According to r2SCAN+rVV10, NiTlTe in C2/m, #12 (in the NiTlSe lattice) has a density of states within about 0.2 eV of the Fermi energy of 0.354 states/eV per atom.